Calculated properties

At the DFT (PBE) level, HfMoC2 in #160 shows an atomic volume of 14.3 A^3/atom.
At the DFT (PBE) level, Cu2OSe in #115 (biaxial ε∥ = -0.8%, (001) plane) shows an atomic volume of 15.4 A^3/atom.